Q: What does HSEsol give for Ca4Zr3V8TcO32 [Fmm2] (remark: the magnetic order is undecided)?
A: The magnetic moment per atom is 0.06 μ_B/atom.

Task: estimate the r2SCAN result for HoFe2Si2 [I4/mmm] (remark: 4f moments left out).
Answer: maximum local magnetic moment 2.58 μ_B, magnetization 0.76 T, unsigned degree of spin polarisation at EF 10 % and energy change from FM to the most stable non-FM ordering 39 meV per magnetic atom

Task: estimate the PBEsol result for Sr5Sn3 [I4/mcm].
Answer: ΔEf -0.67 eV per atom

Q: What does an estimate of Ce³⁺'s light (r2SCAN+U ΔSCF and a learned potential's force constants) give for Sr2AlO3Br [P4/nmm]?
A: The estimated Stokes shift for trivalent cerium is 0.18 eV and the est. emission FWHM per band (Ce³⁺ doublet, 300 K) is 166 meV.

Q: What does PBEsol give for beta-Ta(211) [P42/mnm]?
A: The specific surface energy is 2.92 J/m^2.
In experiments on Ta (Im-3m), the mean surface energy is 2.5 J/m² (at the melting point).

Task: estimate the r2SCAN result for Zr5AuSb3 [P63/mcm].
Answer: magnetic moment per atom 0.00 μ_B/atom

Q: What does r2SCAN give for the (310) surface of Ho2Cu2Zn [P4/mbm]?
A: The specific surface energy is 1.24 J/m^2.

Q: What does r2SCAN give for Lu2NiIn2Sn4 [Cmmm]?
A: The ΔEf is -0.39 eV per atom.

Task: estimate the r2SCAN+rVV10 result for BiRhS [P213].
Answer: ΔEf -0.52 eV per atom

Q: What does the study of doping limits (r2SCAN, against HSE06's band edges) give for CdZn3Se4 [P-43m]?
A: The upper limit of the Fermi level under n-type doping, measured down from the CBM is -0.34 eV and the p-type pinning energy relative to the VBM is -0.32 eV.

Q: What does r2SCAN give for cubic Lu2O3?
A: The crystallographic density Dx is 9.51 g cm⁻³ and the cohesive energy is 7.30 eV per atom.
When Lu2O3 (Ia-3) is measured, the density is 9.41 g/cm³ (cubic, 298 K).

Task: estimate the r2SCANh result for Li16Tl15CuZn16S32 [P1].
Answer: ΔEf -0.95 eV per atom

Q: What does r2SCAN give for CaZrO3 [Cmcm]?
A: The ΔEf is -3.56 eV per atom.
Measurements on CaZrO3 (perovskite, Pnma) find a formation enthalpy of -1766.9 kJ/mol (298.15 K).

Q: What does r2SCAN give for Cu2B2TeS3 [C2]?
A: The ΔEf is -0.25 eV per atom.

Task: estimate the optB86b-vdW result for Mo2ReS6 [Cm] (no spin).
Answer: calculated bandgap 0.00 eV

Q: What does r2SCAN give for the (100) surface of HfRuBi [F-43m]?
A: The specific surface energy is 1.25 J/m^2.